Computed values

When Rb$_2$Ba$_2$(O$_2$)$_3$ (space group I2$_1$3) is calculated with r²SCAN, the mass that the first step gives off as O2 is 5.9 %.

We ran r²SCAN+U on Ra$_3$BaCo$_4$O$_{12}$ (space group P$\bar{6}$m2) and found that its mass that the first step gives off as O2 is 1.3 %.

We ran r²SCAN on K$_2$RhO$_3$ (space group Cmcm) and found that its mass that the first step gives off as O2 is 2.3 %.

We ran r²SCAN on Cs$_2$CrO$_4$ (space group Cmc2$_1$) and found that its mass that the first step gives off as O2 is 3.5 %.

When BaYCu$_2$O$_5$ (space group Cmcm) is calculated with r²SCAN, the mass that the first step gives off as O2 is 1.7 %.